DFT results

compound & space group & system & theory & remark & result & measured \\
\hline
Na6CdCl8 & Fm-3m & interstitial Cl & r²SCAN with HSE06 band edges & - & (+/0) charge transition level above the VBM 1.73 eV; donor ionization energy (+/0) 3.87 eV; acceptor ionization energy (0/-) 2.49 eV; (0/-) charge transition level below the CBM 3.11 eV & - \\
SrIn$_2$S$_4$ (strontium indium sulfide) & Fddd & Sr$_{\mathrm{In}}$ defect, site 32h at 0.09 0 0.95 & r²SCAN+rVV10 with HSE06 band edges & further charges may be stable & acceptor ionization energy (0/-) 1.02 eV; (0/-) charge transition level below the CBM 2.20 eV & - \\
AlN (aluminum nitride) & - & O$_{\mathrm{N}}$-O$_{\mathrm{N}}$ & HSE06 & - & (2+/0) charge transition level above the VBM 4.26 eV; (2+/0) charge transition level below the CBM 1.34 eV; (0/2-) charge transition level above the VBM 5.46 eV; (0/2-) charge transition level below the CBM 0.14 eV & - \\
WO$_3$ (tungsten trioxide) & P-42$_1$m & H$_{\mathrm{i}}$ defect & HSE06 & The perfect crystal gains by a distortion that a defect or a carrier set off in another calculation, so it is probably unstable at 0 K, and these numbers are for the undistorted form & (+/0) charge transition level above the VBM 2.47 eV; donor ionization energy (+/0) 0.01 eV & - \\
kesterite SnZnAg$_2$Te$_4$ & - & Al$_{\mathrm{Zn}}$ defect & r²SCAN+rVV10 with HSE06 band edges & - & (+/0) charge transition level above the VBM 0.87 eV; donor ionization energy (+/0) 0.01 eV & - \\
alpha-quartz SiO2 & P3221 & C on O's site next to Hf on Si's site & r²SCAN & C_O–Hf_Si(-1) has rearranged away from the named sites & acceptor ionization energy (0/-) 3.23 eV & - \\
Al$_3$CuP$_2$Se$_2$ & P-4m2 & Se$_{\mathrm{P}}$ defect & DD-RSH-CAM & further charges may be stable & (+/-) charge transition level above the VBM 2.31 eV; (+/-) charge transition level below the CBM 0.09 eV & - \\
β-gallium oxide & C2/m & C$_{\mathrm{O}}$-Al$_{\mathrm{Ga}}$ & r²SCAN & Al_Ga–C_O(+2) has rearranged away from the named sites; the host may rearrange around Al_Ga–C_O(+2) & (2+/0) charge transition level above the VBM 1.55 eV & - \\
2H-WSe2 & P63/mmc & O on Se's site next to interstitial H & HSE06 & - & (+/0) charge transition level above the VBM 1.31 eV; donor ionization energy (+/0) 0.13 eV; acceptor ionization energy (0/-) 1.42 eV; (0/-) charge transition level below the CBM 0.03 eV & - \\
ordered Hf$_{0.5}$Zr$_{0.5}$O$_2$ & Pc & W$_{\mathrm{Hf}}$-Mg$_{\mathrm{Hf}}$, an ordered alloy & PBE0 & some electrons of Mg_Hf–W_Hf(-5) may be the host's own; Mg_Hf–W_Hf(-5) may not be converged; some electrons of Mg_Hf–W_Hf(-6) may be the host's own; Mg_Hf–W_Hf(-6) may not be converged & (5-/6-) charge transition level above the VBM 5.96 eV & - \\
GaN (gallium nitride) & - & Li$_{\mathrm{Ga}}$ defect & r²SCAN & - & (+/0) charge transition level above the VBM -0.15 eV; acceptor ionization energy (0/-) 0.26 eV; (-/2-) charge transition level above the VBM 0.72 eV & GaN (P63mc): defect level above the valence band = 0.75 eV (for Li, acceptor) \\
Ruddlesden-Popper Zn$_2$K$_3$F$_7$ & - & Va$_{\mathrm{F}}$ defect, site 2b at 0 0 0.5 & HSE06 & - & (+/-) charge transition level above the VBM 4.93 eV; (+/-) charge transition level below the CBM 1.69 eV & - \\
ordered Sc$_{0.5}$Al$_{0.5}$N & Pmc2$_1$ & H$_{\mathrm{i}}$ defect & r²SCAN with HSE06 band edges & - & (+/-) charge transition level above the VBM 2.41 eV; (+/-) charge transition level below the CBM 1.82 eV & - \\
sulvanite-type copper niobium sulfide & - & F$_{\mathrm{S}}$ defect & HSE06 & - & (+/0) charge transition level above the VBM 1.63 eV; donor ionization energy (+/0) 1.00 eV; acceptor ionization energy (0/-) 2.62 eV; (0/-) charge transition level below the CBM 0.00 eV & - \\
calcium metagermanate perovskite & Pnma & Sb$_{\mathrm{Ge}}$ defect & HSE06 & - & (+/0) charge transition level above the VBM 3.86 eV; donor ionization energy (+/0) 0.02 eV & - \\
BaGe$_2$P$_2$ & P4$_2$mc & S$_{\mathrm{P}}$ defect & HSE06 & - & (+/0) charge transition level above the VBM 1.24 eV; donor ionization energy (+/0) 0.01 eV & - \\